* bare Ru(0001), reaction HfCp(NMe2)3 → Hf(C5H5)(NMe2)2* + NMe2* (HfCp(NMe2)3 = (cyclopentadienyl)tris(dimethylamido)hafnium) at a full inhibitor layer of HCOOH (bound by HCOOH → CHO2* + ½ H2; 7.6 per nm²), less one molecule per cell,, 1.57 nm² cell: optB88-vdW//r²SCAN+rVV10 (remark: not checked against measurements; the inhibitors move aside, over an unknown barrier) E(adsorbed products) − E(separated reactants) -0.86 eV
* Mo(110) with 0.9 O per nm² on its terrace, etch step *Mo + *O → MoO(g) (the Mo is an adatom, and takes O from the terrace), 1.12 nm² cell: RPBE//r²SCAN+rVV10 (remark: not checked against measurements; the open-shell product is less sure) energy change of reaction through to fully separated products 5.57 eV, desorption energy of the gaseous reaction product 5.08 eV
* amorphous SiO2 with 4.1 OH per nm², reaction O-H* + Hf(MeCp)2Me(OMe) → O-Hf(MeCp)2Me* + MeOH (Hf(MeCp)2Me(OMe) = methoxo(methyl)bis(methylcyclopentadienyl)hafnium) at a full inhibitor layer of (dimethylamino)trimethylsilane (bound by SiMe3(NMe2) + H* → SiC3H9* + C2H7N; 2.8 per nm²), 1.45 nm² cell: r²SCAN+rVV10 (remark: not checked against measurements; a spectator ligand has slipped on or left its metal; one patch of a glass that a learned potential made; the slab has a lower form) E(adsorbed products) − E(separated reactants) 2.25 eV
* reaction Ni(Cp)* + H* → Ni* + CpH* on Ni(111): r²SCAN+rVV10//rev-vdW-DF2 (remark: this method puts whole depositions too far uphill) reaction energy at infinite separation of the adsorbed species 0.90 eV
* Al(CH$_3$CH(CH$_2$)CH$_3$)F* decomposition to AlF* and CH$_3$CH(CH$_2$)CH$_3$* on the Al termination of Al$_3$Ta(110): r²SCAN+rVV10//rev-vdW-DF2 (remark: this method puts whole depositions too far uphill) reaction energy at infinite separation of the adsorbed species 1.03 eV
* the reaction MoO(NH)Cl4* → MoOCl4* + NH* on Mo/N-terminated β-Mo2N(001): RPBE//rev-vdW-DF2 (remark: this method puts whole depositions too far uphill) reaction energy at infinite separation of the adsorbed species -2.58 eV
* the reaction SiH4* → SiH3* + H* on Si-terminated C54-TiSi2(111) precovered with 7.3 Cl per nm², 1.36 nm² cell: RPBE//rev-vdW-DF2 (remark: not checked against measurements; the surface itself rearranges; the layer rearranges into a lower form than its reference; an adsorbed state may be short-lived; the layer has a lower arrangement that the search missed; may include a further rebuilding of the surface) reaction energy at infinite separation of the adsorbed species -0.49 eV
* the reaction W(OH)* + H* → W* + H2O* on W(110): rev-vdW-DF2 (remark: this method puts whole depositions too far uphill) reaction energy at infinite separation of the adsorbed species 1.44 eV
* conversion of adsorbed Hf(NH$_3$)I$_3$ to adsorbed Hf(NH$_2$)(HI)I$_2$ on the Hf/N-terminated HfN(100) surface: optB88-vdW//rev-vdW-DF2 (remark: this method puts whole depositions too far uphill; the program warned about an electronic state) reaction energy at infinite separation of the adsorbed species 0.84 eV
* 2×1-reconstructed Si(100) with each dimer atom terminated by one H, reaction Si-H* + SiH2(NEt2)2 → Si-SiH2(NEt2)* + HNEt2 (ligand exchange on a hydrogen-ended surface), surface cell area 1.18 nm²: ωB97M-V//r²SCAN+rVV10 (remark: not checked against measurements; the by-product is still bonded) reaction energy excluding product desorption (separated reactants to adsorbed products) 0.14 eV, energy cost of desorbing the gaseous product from the surface -0.02 eV
* breakdown of Ti(HI)(NH)I$_2$ already adsorbed on N/Ti-terminated TiN(100) into Ti(NH)I$_2$* and HI*: rev-vdW-DF2 (remark: this method puts whole depositions too far uphill) reaction energy at infinite separation of the adsorbed species 0.07 eV
* Co(0001) (clean surface), reaction AlMe3 → AlMe2* + Me* (AlMe3 = trimethylaluminium), 0.84 nm² surface unit cell: r²SCAN+rVV10 (remark: not checked against measurements) E(adsorbed products) − E(separated reactants) -1.92 eV
* surface decomposition of CH$_3$F* to CH$_3$* + F* on the Al termination of θ-CuAl$_2$(001): RPBE//rev-vdW-DF2 (remark: not checked against measurements) reaction energy at infinite separation of the adsorbed species -2.44 eV
* fluorinated α-Al2O3(0001), with 15.3 F per nm², ligand transfer F* + Si(CH3)4 → CH3* + SiF(CH3)3, which hands CH3 to a top Al atom (originally bonded to 3 O and 3 F), 1.37 nm² cell: HSE06-D3(BJ)//r²SCAN+rVV10 (remark: not checked against measurements; a surface atom is also pulled from its site; the product has a lower form) ΔE$_{rxn}$ (separated reactants → separated products) 2.58 eV, desorption energy of the gaseous reaction product 0.86 eV
* reaction NH$_3$* + I* → NH$_2$* + HI* on Si-terminated tetragonal MoSi$_2$(112): rev-vdW-DF2 (remark: not checked against measurements) reaction energy at infinite separation of the adsorbed species 1.20 eV
* amorphous Ta$_2$O$_5$ with 4.7 OH/nm², reaction O-H* + Hf(NMe2)4 → O-Hf(NMe2)3* + HNMe2 (Hf(NMe2)4 = tetrakis(dimethylamido)hafnium) at a full inhibitor layer of acetylacetone (enol) (bound by Hacac + OH* → C5H7O2* + H2O; 3.1 per nm²), 1.27 nm² surface unit cell: optB88-vdW//r²SCAN+rVV10 (remark: not checked against measurements; one patch of a glass that a learned potential made; the slab has a lower form) E(adsorbed products) − E(separated reactants) -1.49 eV
* bare Ir(111), reaction aniline → C6H6N* + H* (by C-H scission), 1.02 nm² cell: RPBE//r²SCAN+rVV10 (remark: not checked against measurements) reaction energy from the separated reactants to the adsorbed products, with the surface annealed 0.52 eV
* reaction C$_2$H$_4$* + O* → CH$_2$CH* + OH* on the Rh(111) surface: rev-vdW-DF2 (remark: not checked against measurements) reaction energy at infinite separation of the adsorbed species 0.21 eV
* elementary step *SiCl + *H → *HCl + *Si on the Si-terminated (011) surface of PtSi (b < a < c setting): rev-vdW-DF2 (remark: not checked against measurements) reaction energy at infinite separation of the adsorbed species 1.69 eV
* surface reaction RuHF4* + H* → RuF4* + H2* on the Al-terminated RuAl(100) surface: optB88-vdW//rev-vdW-DF2 (remark: this method puts whole depositions too far uphill) reaction energy at infinite separation of the adsorbed species 0.15 eV
* bare CoSi$_2$(111) with the surface stacking sequence Si/Co/Si, reaction SiMe3(NMe2) → SiMe3* + NMe2* (SiMe3(NMe2) = (dimethylamino)trimethylsilane), 1.10 nm² surface unit cell: rev-vdW-DF2//r²SCAN+rVV10 (remark: not checked against measurements) E(adsorbed products) − E(separated reactants) -0.58 eV
* elementary step *CH$_3$C(O)$_2$CHC(CH$_3$)O → *acac + *O over Cu(111), acac: acetylacetonate: RPBE//rev-vdW-DF2 (remark: not checked against measurements) reaction energy at infinite separation of the adsorbed species -0.60 eV
* amorphous MoO$_3$ with 4.1 OH/nm² (model of the native oxide on Mo), reaction O-H* + HfCl4 → O-HfCl3* + HCl at a full inhibitor layer of butylphosphonic acid (bound by BuPO3H2 + OH* → PC4H10O3* + H2O; 3.4 per nm²), less one molecule per cell,, 1.46 nm² surface unit cell: optB88-vdW//r²SCAN+rVV10 (remark: not checked against measurements; a structure isn't fully relaxed; one patch of a glass that a learned potential made; the reference layer relaxed to a lower form) ΔE$_{rxn}$ (separated reactants → separated products) -1.23 eV
* amorphous Si$_{28}$B$_{24}$N$_{54}$C$_8$H$_{10}$ cell representing SiBCN with 8 at.% H, reaction B-C + H2 → B-H + H-C of one molecule with one B-C bond, scissile bond 1.72 Å, one site picked for a low-lying TS, B reaction center bound to 1 N and 2 C, departing C bound to 4 B at 87°, 109° and 119° from the scissile bond: rev-vdW-DF2 on r²SCAN+rVV10 geometries (remark: the same calculation in r2SCAN+rVV10 missed its lab check on reaction energies; the glass is a bond-switching model; this glass's gap and easiest reactions may be those of defects) reaction energy relative to the gas-phase molecule and the pristine glass (negative = exothermic) -0.67 eV
* Ti–Cl bond scission of TiCl* to Ti* + Cl* over the Al termination of Al$_3$Ti(110): rev-vdW-DF2 (remark: this method puts whole depositions too far uphill) reaction energy at infinite separation of the adsorbed species 0.92 eV
* HfO$_2$ with an amorphous structure, reaction Hf-O + CH3OH → Hf-OCH3 + H-O of one molecule with one Hf-O bond, single site chosen for a low-energy product: bond length 2.25 Å, Hf under attack bound to 6 O, departing O bound to 3 Hf with angles of 106° and 140° to that bond: r²SCAN on r²SCAN+rVV10 geometries (remark: the same calculation in r2SCAN+rVV10 missed its lab check on reaction energies; a learned potential made the glass; other bonds change too; the search is unsure in glasses with a metal; the molecule splits at another bond first; the attacked bond doesn't fully break) reaction energy relative to the gas-phase molecule and the pristine glass (negative = exothermic) 0.25 eV
* surface reaction CH$_2$CH(a) → CH$_2$(a) + CH(a) on Si-terminated MnP-structured RhSi(011) (axes b < a < c): optB88-vdW//rev-vdW-DF2 (remark: not checked against measurements) reaction energy at infinite separation of the adsorbed species 1.06 eV
* step NH$_3$* + I* → NH$_2$* + HI* on the Al-terminated γ-TiAl(110) surface: optB88-vdW//rev-vdW-DF2 (remark: not checked against measurements) reaction energy at infinite separation of the adsorbed species 1.01 eV
* amorphous Si$_3$N$_4$ surface with 4.3 NH$_2$ nm⁻² and 4.3 NH nm⁻², reaction [CHO2]* + MoO2Cl2 → Cl* + [CHO2]MoO2Cl at a full inhibitor layer of HCOOH (bound by HCOOH + NH2* → CHO2* + NH3; 4.3 per nm²), 1.16 nm² surface unit cell: optB88-vdW//r²SCAN+rVV10 (remark: not checked against measurements; its edge-sharing tetrahedra may be unusually reactive; one patch of a glass that a learned potential made; the slab has a lower form) ΔE$_{rxn}$ (separated reactants → separated products) 0.45 eV
* reaction ScCp2* → Sc(cyclo[CCHCHCHCH])(Cp)* + H* on Al/Sc-terminated Al3Sc(111): optB88-vdW//rev-vdW-DF2 (remark: this method puts whole depositions too far uphill) reaction energy at infinite separation of the adsorbed species -0.43 eV
* SiCl$_2$N(CH$_3$)$_2$* ⟶ SiClN(CH$_3$)$_2$* + Cl* at the Ni-terminated (100) facet of δ-phase Ni$_2$Si (lattice constants b < a < c): rev-vdW-DF2 (remark: not checked against measurements) reaction energy at infinite separation of the adsorbed species -0.21 eV
* otherwise H-passivated 4H-SiC(0001), reaction SiHCl(g) → SiHCl* (addition to dangling bonds; one Si atom bonds to the bare site) at a bare Si atom, next to an H-covered Si atom, in-plane cell area 0.98 nm²: ωB97M-V//r²SCAN+rVV10 (remark: not checked against measurements) overall reaction energy, from the separated reactants to the product -2.10 eV